Computed values

o-Hf₀.₅Zr₀.₅O₂ layer with a TiN(111) electrode on each side, Hf atom (bonded to 5 O at 2.01 to 2.22 Å and 1 Ti at 3.46 Å; 2.8 Å into the orthorhombic Hf0.5Zr0.5O2 from the electrode's outer plane that the polarization points away from) in a stack / PBEsol ΔSCF on r2SCAN geometries (remark: atoms' shifts narrowly missed their lab check; one small model of the interface; the stack's own moments are left out; a final state screened by an electron from the metal, up to 1 eV under the poorly screened one; the oxide's binding energies are probably too high) / difference of the Hf 4f binding energy from that of gaseous HfF4 (the solid's counted from the Fermi level, and the gas's from the vacuum level): -8.90 eV
m-phase HfO₂(010) film between TiN(001) contacts, Hf atom (bonded to 6 O at 1.96 to 2.25 Å and 1 N at 2.88 Å; 2.8 Å from the defect's centre; 2.8 Å into the monoclinic HfO2(010) from the electrode's outer plane) at an O vacancy (2.0 Å into the monoclinic HfO2(010) from the electrode's outer plane) in a stack / LAK ΔSCF on r2SCAN geometries (remark: atoms' shifts narrowly missed their lab check; one small model of the interface; the stack has a lower, rebuilt form; the oxide's binding energies are probably too high) / difference of the Hf 4f binding energy from that of gaseous HfF4 (the solid's counted from the Fermi level, and the gas's from the vacuum level): -8.38 eV